Formula  Space group  System  Theory  Remark  Result
cubic Si  #227  Zn interstitial at the Lomer dislocation, Burgers vector 1/2⟨110⟩, line along ⟨110⟩, glide plane (001), core structure: 5/7 ring, one defect per 15.4 Å of line  HSE06 on r2SCAN geometries  the same calculation in r2SCAN missed its lab check; the crystal between the cell's cores is strongly sheared  binding energy to the dislocation (positive = attractive) at a Fermi level 0.23 eV above the VBM 0.86 eV; binding energy to the dislocation (positive = attractive) at a Fermi level 0.93 eV above the VBM 1.48 eV
hexagonal CSi  #186  nickel on the silicon sublattice at the Si core of a basal 90° Shockley partial, 4H polytype, Burgers vector 1/3⟨1-100⟩, line along ⟨11-20⟩, glide plane (0001), core structure: glide set, with the double-period reconstruction, one defect per 12.3 Å of line  r2SCAN meta-GGA  this method missed its lab check in Si  binding energy to the dislocation in charge state -1 (positive = attractive) 1.95 eV; binding energy to the dislocation in charge state +1 (positive = attractive) 2.87 eV; binding energy to the dislocation in charge state 0 (positive = attractive) 2.55 eV